Calculated properties

monoclinic Mg2BrI3 in Pm, neutral iodine-site vacancy (site 3 of 3), supercell size: 24 atoms, reference: pure elements; MACE-MPA-0+D3(BJ) (machine-learned potential); formation energy 2.64 eV
(100) tetragonal SrNiGa3 surface in I4mm, film 8.5 angstroms in thickness; r2SCAN; surface energy γ 0.99 J m⁻²
monoclinic TaMo3Se4Te4 in Cm, neutral tellurium antisite on the molybdenum site (site 3 of 3), 24-atom supercell; HSE06; average DOS within approximately ±0.4 eV of the Fermi level 0.160 states/eV per atom
orthorhombic Cs4Ca2Cl4I3Br in Amm2; AM05 (remark: doubtful: it includes the strain energy of another functional's geometry); formation energy from the elements -2.27 eV/atom
ScIn3AlN5 in Imm2, (100) surface, 3.4 Å film; r2SCAN; computed energy band gap 1.31 eV
hexagonal Ta4Nb3N7 in P-6m2; r²SCAN+rVV10; formation energy from the elements -1.42 eV/atom
H6SeSBr2 in R3m; PBEsol+D3 (remark: doubtful: it relaxed to a cell whose proportions differ from the given one's by over 8%); formation energy from the elements -0.47 eV/atom
(11-20) hexagonal CoNiCu2 surface in P-6m2, film 6.2 angstroms in thickness; PBEsol; magnetic moment per atom 0.53 μB/atom
tetragonal BaSrCo4P8 in P4/mmm; MACE-MPA-0 (machine-learned potential); formation energy from the elements -0.61 eV/atom
PdNi2Al3 in P4/mmm, (101) surface, 11.1 Å film; MACE-MPA-0 (machine-learned potential); surface energy γ 1.90 J m⁻²
(010) orthorhombic La3NiSi3 surface in Imm2, film 8.7 angstroms in thickness; LDA; WF 3.25 eV
TiAl in Pmma, (010) surface, 9.7 Å film; PBEsol; average DOS within approximately ±0.2 eV of the Fermi level 1.177 states/eV per atom
(110) tetragonal MoRu3Al2 surface in P4/mmm, film 8.4 angstroms in thickness; HSEsol (remark: doubtful: it includes the strain energy of another functional's geometry); surface energy γ 2.85 J m⁻²
ScCo2Zn in Cmcm; BEEF-vdW; magnetic moment per atom 0.08 μB/atom
rock-salt ThGe, substitutional gallium on the germanium site, substitution level 1/16; r2SCAN; average DOS within approximately ±0.4 eV of the Fermi level 0.401 states/eV per atom
Mo8CP3 in P422; HSE06; volume 13.3 A^3/atom